First-principles data

gas-phase reaction Mg(SiH3)Cl → MgCl + SiH3
functional: PBE0-D3(BJ)
Mg-L bond length in the reactant (L = leaving ligand, bound through Si): 2.554 Å
total Wiberg-Mayer bond order to the leaving ligand: 0.69
relaxed bond stiffness (inverse compliance) of the bond being cleaved: 102 N/m
Q_Bader(L), L = leaving ligand, reactant geometry: -0.66 e
non-ZPE-corrected dissociation energy to fragments in their unrelaxed geometries: 248 kJ/mol

BHBr₂(ads) → BBr₂(ads) + H(ads) on the W(110) surface
functional: RPBE//rev-vdW-DF2
remark: not checked against measurements
surface reaction energy ΔE, each adsorbate in its own cell: 0.11 eV

cyclo[C(CH₂CH₃)(SiH₂)CHCHCHCH]* decomposition to (EtCp)* and SiH₂* over Ni-terminated δ-Ni₂Si(100) (indexed with b < a < c)
functional: rev-vdW-DF2
transition-state C–Si bond length for the bond being broken: 3.16 Å
magnitude of the TS imaginary frequency with the slab atoms held fixed: 43 cm⁻¹
total net Bader charge of the adsorbed species in the TS geometry: -0.34 e
zero-point vibrational energy correction to the forward reaction barrier: -0.13 eV

a-SiO₂ (4.1 OH/nm²), band of the bend of CH bonded to two C and Hf (mixed with the C-C stretch of CH bonded to two C and Hf; the 4th highest in wavenumber of 6 such; 2 modes per cell) at the reacting site after the step O-H* + O-Hf(C5H5)(NMe2)2* → (O)2Hf(C5H5)(NMe2)* + HNMe2 (earlier: HfCp(NMe2)3 binds at O-H and loses NMe2 as HNMe2), cell area 1.5 nm²
functional: rev-vdW-DF2
remark: not checked against measurements; one small patch, and a learned potential made the glass; the product may have lower forms
per-cell infrared absorption intensity for light polarized normal to the surface: 19 km/mol

2H-WSe₂ [P6₃/mmc], Mn in an interstitial position (Mnᵢ)
functional: HSE06
distance between Mn and its nearest neighbor Se in the +2 charge state: 2.58 Å
distance between Mn and its nearest neighbor Se in the +1 charge state: 2.58 Å

aqueous [Si(C6H5O3)(OH)3], tetrahedral, singlet, ligand bound by 1 phenolic O; ligand, in any protonation state: maltolate
functional: B3LYP-D4/C-PCM with no outer waters
highest ν_harm: 3824 cm⁻¹

a free-standing (101) film of 2 cation layers cut from tetragonal (P42/nmc) ZrO2, indexed on a 3.6 × 3.6 × 5.2 Å cell, bare
functional: HSE06 on r2SCAN+rVV10 geometries
remark: not checked against measurements; the k-mesh can miss a band edge
IP (average of both sides): 7.83 eV
electron affinity referenced to the mean vacuum level of the two surfaces: 2.37 eV
calculated band gap E_g (counting any surface states): 5.46 eV

surface reaction SiBr₃N(CH₃)₂(ad) → N(CH₃)₂(ad) + SiBr₃(ad) on Si-terminated MoSi₂(10-11) (hexagonal phase)
functional: harmonic transition-state theory on r2SCAN+rVV10//rev-vdW-DF2
remark: the same calculation in rev-vdW-DF2 missed its lab check on barriers; the surface itself rearranges; a lower path, on which other bonds change too, may exist
common logarithm of the rate constant of the back reaction in s⁻¹ per site, at 300 °C and unit coverages: -6.8